crystal, system, method, remark, IIR per cell (E ⊥ surface) [km/mol]
clean 2×1-reconstructed Si(001) surface, "band of the symmetric Ge-H stretch of GeH3 bonded to Ge (one mode per cell) at the reacting site after the step GeH4(g) → GeH3* + H* (at neighbouring atoms of two dimers in one row (bare Ge and bare Ge)), 2.4 nm² surface cell", PBEsol, not checked against measurements; the product may have lower forms, 27
α-cristobalite SiO2(101) with 4.9 single silanols per nm², "band of the antisymmetric Hf-Cl stretch of Cl bonded to Hf (one mode per cell) at the reacting site before the step O-HfCl3* + NH3 → O-HfCl2(NH2)* + HCl (earlier: HfCl4 binds at O-H and loses Cl as HCl), 1.6 nm² cell", rev-vdW-DF2, "not checked against measurements; less sure, as it couples to atoms that were held", 3.8